Simulation summary

Task: estimate the LDA result for PbRu<sub>2</sub>SnO<sub>6</sub> [R3].
Answer: E<sub>f</sub> -1.34 eV atom⁻¹

Task: estimate the PBEsol result for C40 TaSi<sub>2</sub>.
Answer: E<sub>f</sub> -0.58 eV atom⁻¹
As measured, it has a formation enthalpy of -119.2 kJ/mol (hexagonal).

Task: estimate the PBEsol result for Li2FeCoO4 [I-4m2].
Answer: E<sub>f</sub> -1.51 eV atom⁻¹

Q: What does PBE give for PdAg<sub>4</sub>Cd<sub>2</sub>Zn [R-3m]?
A: The E<sub>f</sub> is -0.07 eV atom⁻¹.

Task: estimate the LDA result for HfNb<sub>3</sub>Si<sub>2</sub>C<sub>6</sub> [P3m1] (remark: doubtful: it includes the strain energy of another functional's geometry).
Answer: E<sub>f</sub> 0.01 eV atom⁻¹

Task: estimate the PBE result for a nanosheet of VSnS<sub>2</sub>Se<sub>2</sub>.
Answer: E<sub>f</sub> -0.49 eV atom⁻¹

Q: What does SevenNet-l3i5 (machine-learned potential) give for Cs<sub>2</sub>TaPAs [Immm] (remark: doubtful: it relaxed to a cell whose proportions differ from the given one's by over 8%)?
A: The E<sub>f</sub> is -0.09 eV atom⁻¹.

Q: What does PBE give for PrNi<sub>2</sub>Pb<sub>2</sub> [P4/nmm]?
A: The E<sub>f</sub> is -0.21 eV atom⁻¹.

Q: What does rev-vdW-DF2 give for B<sub>2</sub>NP [P-6m2]?
A: The E<sub>f</sub> is 0.11 eV atom⁻¹.

Q: What does PBE+D3(BJ) give for SbTaF<sub>8</sub> [Cmmm]?
A: The E<sub>f</sub> is -2.67 eV atom⁻¹.

Q: What does PBE+U give for Sr<sub>3</sub>DyMn<sub>2</sub>O<sub>8</sub> [Amm2]?
A: The E<sub>f</sub> is -2.88 eV atom⁻¹.

Task: estimate the LAK result for Pb3Ti2SnO9 [Pm] (remark: doubtful: it includes the strain energy of another functional's geometry).
Answer: E<sub>f</sub> -2.36 eV atom⁻¹

Q: What does PBE+D2 give for MgIn<sub>2</sub>SiO<sub>6</sub> [P-6m2] (remark: doubtful: it includes the strain energy of another functional's geometry)?
A: The E<sub>f</sub> is -1.91 eV atom⁻¹.

Q: What does PET-OMAD-S (machine-learned potential) give for ScRh<sub>6</sub>C<sub>2</sub>S<sub>2</sub> [Pm]?
A: The E<sub>f</sub> is -0.23 eV atom⁻¹.

Q: What does MACE-MPA-0 (machine-learned potential) give for monoclinic Al2GaInO6 [#8]?
A: The E<sub>f</sub> is -2.43 eV atom⁻¹.

Task: estimate the revPBE result for ordered Ga<sub>0.5</sub>In<sub>0.5</sub>Sb [P3m1].
Answer: E<sub>f</sub> -0.15 eV atom⁻¹

Task: estimate the PBEsol result for In<sub>2</sub>Ga<sub>3</sub>AlSb<sub>6</sub> [Pmm2].
Answer: E<sub>f</sub> -0.09 eV atom⁻¹

Task: estimate the SCAN result for Hf<sub>4</sub>TaC<sub>5</sub> [R-3m] (remark: doubtful: it includes the strain energy of another functional's geometry).
Answer: E<sub>f</sub> -1.04 eV atom⁻¹

Q: What does PBE+D3(BJ) give for CuCd4As3 [P-6m2] (remark: doubtful: it includes the strain energy of another functional's geometry)?
A: The E<sub>f</sub> is 0.14 eV atom⁻¹.

Task: estimate the PW91 result for ordered Ga<sub>0.5</sub>Al<sub>1.5</sub>O<sub>3</sub> [R32] (remark: doubtful: it includes the strain energy of another functional's geometry).
Answer: E<sub>f</sub> -2.72 eV atom⁻¹

Task: estimate the PBE result for wolframite-type ScTaO<sub>4</sub> [P2/c].
Answer: E<sub>f</sub> -3.19 eV atom⁻¹

Task: estimate the MACE-MPA-0 (machine-learned potential) result for V<sub>2</sub>NbCN<sub>2</sub> [Pm].
Answer: E<sub>f</sub> -0.59 eV atom⁻¹

Task: estimate the r2SCAN result for RuWO<sub>5</sub> [Amm2] (remark: doubtful: it includes the strain energy of another functional's geometry).
Answer: E<sub>f</sub> -1.68 eV atom⁻¹

Task: estimate the PBE result for MoSn<sub>2</sub> [P6<sub>2</sub>22].
Answer: E<sub>f</sub> 0.32 eV atom⁻¹

Task: estimate the r2SCAN result for ordered Hf<sub>0.25</sub>Ti<sub>0.75</sub> [P-6m2].
Answer: E<sub>f</sub> 0.04 eV atom⁻¹

Q: What does r2SCAN give for FeTeSe [Pmn21]?
A: The E<sub>f</sub> is -0.16 eV atom⁻¹.

Task: estimate the rVV10 result for WTaS<sub>3</sub>Se [P3m1].
Answer: E<sub>f</sub> -0.90 eV atom⁻¹

Q: What does LAK give for Hf3CN2 [C2/m] (remark: doubtful: it includes the strain energy of another functional's geometry)?
A: The E<sub>f</sub> is -1.64 eV atom⁻¹.

Task: estimate the PBE+U result for Ag<sub>14</sub>Fe<sub>2</sub>O<sub>9</sub> [P-3].
Answer: E<sub>f</sub> -0.42 eV atom⁻¹

Task: estimate the MACE-MPA-0 (machine-learned potential) result for Ba2SrHfTi2O9 [Cmmm].
Answer: E<sub>f</sub> -3.33 eV atom⁻¹

Task: estimate the SevenNet-l3i5 (machine-learned potential) result for AlTaN2O [C2/m].
Answer: E<sub>f</sub> -1.44 eV atom⁻¹

Task: estimate the PBEsol result for PNbAs2I2 [Imm2].
Answer: E<sub>f</sub> -0.15 eV atom⁻¹